{"formula": "As3Ga3N4Sb2", "sg": "P3m1", "case": "at 1 GPa", "xc": "DFT (r2SCAN)", "N(E) within ~0.4 eV of E_F [states/eV per atom]": 0.315}
{"formula": "orthorhombic Pb2ZrTiO6", "sg": "Imm2, no. 44", "xc": "DFT (r2SCAN)", "remark": "doubtful: the cell's symmetry or starting geometry may have kept it from a lower structure", "average distance from each atom to its closest neighbor [angstrom]": 2.039, "smallest first-neighbour distance of oxygen [angstrom]": 1.873, "longest O–neighbour distance in the first coordination sphere [angstrom]": 2.123}
{"formula": "zinc-blende CdTe", "sg": "F-43m, no. 216", "case": "+2.4% uniaxial strain along [001]", "xc": "PET-OMat-S+D3(BJ) (machine-learned potential)", "strain energy E_s [meV/atom]": 1.150, "axial stress under uniaxial loading (tensile positive) [GPa]": 0.487}
{"formula": "trigonal Sn4C3Ge", "sg": "P3m1, no. 156", "case": "at 8 GPa", "xc": "DFT (LDA)", "N(E) within ~0.2 eV of E_F [states/eV per atom]": 0.229}
{"formula": "tetragonal Si2CGe", "sg": "P-4m2, no. 115", "case": "+2% biaxial strain in the (001) plane, other dimensions held", "xc": "WC", "N(E) within ~0.2 eV of E_F [states/eV per atom]": 0.163}
{"formula": "monoclinic VPtSe2Te2", "sg": "Pm, no. 6", "xc": "PBE+D3(BJ)", "a [angstrom]": 5.780, "lattice parameter b [angstrom]": 3.736, "c-axis lattice parameter [angstrom]": 6.087, "density ρ [g/cm3]": 8.327, "average distance from each atom to its closest neighbor [angstrom]": 2.558, "interaxial angle β in the conventional cell [deg]": 90.82}
{"formula": "orthorhombic MnFePtNi", "sg": "Pmmm, no. 47", "case": "+3% uniaxial strain along [100], other dimensions held", "xc": "TPSS", "magnetic moment per atom [μ_B/atom]": 1.9}
{"formula": "MgScYO4", "sg": "Aem2", "case": "at 6 GPa", "xc": "DFT (PBE)", "a [angstrom]": 5.422, "lattice parameter b [angstrom]": 5.345, "c-axis lattice parameter [angstrom]": 11.19, "density ρ [g/cm3]": 4.549, "average distance from each atom to its closest neighbor [angstrom]": 1.990, "smallest first-neighbour distance of oxygen [angstrom]": 1.959}
{"formula": "MgAg6P4", "sg": "P-6m2", "xc": "MACE-MPA-0 (machine-learned potential)", "volume per atom [Å^3/atom]": 18}
{"formula": "orthorhombic W6Mo", "sg": "Fmmm, no. 69", "case": "+2% biaxial strain in the (010) plane", "xc": "DFT (PBEsol)", "volume per atom [Å^3/atom]": 16}
{"formula": "cubic Sr3AsSb", "sg": "Pm-3m, no. 221", "case": "at 1.5 GPa", "xc": "revTPSS", "directionally averaged hole effective mass (harmonic mean) [m_0]": 0.108}
{"formula": "wurtzite CdS", "sg": "P63mc, no. 186", "case": "-1.2% biaxial strain in the (11-20) plane", "xc": "Stillinger-Weber (force field)", "strain energy E_s [meV/atom]": 3.024, "half-trace of the in-plane stress tensor (compression negative) [GPa]": -1.650}